First-principles data

Rh3In3Ga (space group R-3m) by r2SCAN => average net Bader charge per Rh atom -0.75 e, average net Bader charge per In atom 0.61 e, average net Bader charge per Ga atom 0.41 e
CoPtTaO6 (space group P42nm) by r2SCAN+U => average net Bader charge per Co atom 1.59 e, average net Bader charge per Pt atom 1.71 e, average net Bader charge per Ta atom 3.04 e, average net Bader charge per O atom -1.06 e
rocksalt ScBi (space group Fm-3m) by r2SCAN+rVV10 => average net Bader charge per Sc atom 1.55 e, average net Bader charge per Bi atom -1.55 e
SrZn5 (space group P6/mmm) by r2SCAN => average net Bader charge per Sr atom 1.31 e, average net Bader charge per Zn atom -0.26 e
La2GaSi3 (space group Pmm2) by r2SCAN => average net Bader charge per La atom 1.39 e, average net Bader charge per Ga atom -0.50 e, average net Bader charge per Si atom -0.76 e
SrP15 (space group P-1) by r2SCAN+rVV10 => average net Bader charge per Sr atom 1.50 e, average net Bader charge per P atom -0.10 e
Gd6UO12 (space group R-3) by r2SCAN => average net Bader charge per Gd atom 2.15 e, average net Bader charge per U atom 2.96 e, average net Bader charge per O atom -1.32 e
Ca2Rh3Cu (space group R-3m) by r2SCAN => average net Bader charge per Ca atom 1.33 e, average net Bader charge per Rh atom -0.81 e, average net Bader charge per Cu atom -0.24 e
HfZrO4 (space group P-4m2) by r2SCAN => average net Bader charge per Hf atom 2.74 e, average net Bader charge per Zr atom 2.70 e, average net Bader charge per O atom -1.36 e
LiCaUS4 (space group Imma) by r2SCAN+rVV10 => average net Bader charge per Li atom 0.91 e, average net Bader charge per Ca atom 1.51 e, average net Bader charge per U atom 2.20 e, average net Bader charge per S atom -1.15 e
Fe3Ga (space group Pm-3n) by r2SCAN => average net Bader charge per Fe atom 0.07 e, average net Bader charge per Ga atom -0.20 e
Ba3SrAs2N (space group Immm) by r2SCAN+rVV10 => average net Bader charge per Ba atom 1.30 e, average net Bader charge per Sr atom 1.40 e, average net Bader charge per As atom -1.85 e, average net Bader charge per N atom -1.59 e